## bare Mo(110), reaction imidazole → N2C3H3* + H* (by N-H scission), 1.12 nm² cell
RPBE//r2SCAN+rVV10 results
remark: not checked against measurements
reaction energy before product desorption, relative to the separated reactants, with the surface annealed: -1.38 eV

## amorphous HfO₂ with 6.7 OH per 100 Å² of surface, reaction O-[C3H9Si]* + Hf(NMe2)4 → O-Hf(NMe2)3* + [C3H9Si]NMe2 (Hf(NMe2)4 = tetrakis(dimethylamido)hafnium) at a full inhibitor layer of hexamethyldisilazane (bound by SiMe3(NHSiMe3) + H* → SiC3H9* + SiC3H11N; 2.5 per nm²), less one molecule per cell,, lateral cell area: 1.19 nm²
r2SCAN+rVV10 results
remark: not checked against measurements; one patch of a glass that a learned potential made; other bonds change too
ΔEr for forming the adsorbed products from the non-interacting reactants: -1.71 eV
ΔEr for non-interacting reactants going to non-interacting products: -0.62 eV

## dissociation of adsorbed cyclo[CCCHCHCHCH] into cyclo[CCCCHCHCH]* and H* on Rh(211)
rev-vdW-DF2 results
remark: not checked against measurements
reaction energy with each species adsorbed separately: 0.30 eV

## CH₃N(CH₂)CHCN(CH₃)CH₃* → CH₃N(CH)CHCN(CH₃)CH₃* + H* on Co(0001)
optB88-vdW//rev-vdW-DF2 results
remark: not checked against measurements
reaction energy with each species adsorbed separately: -0.04 eV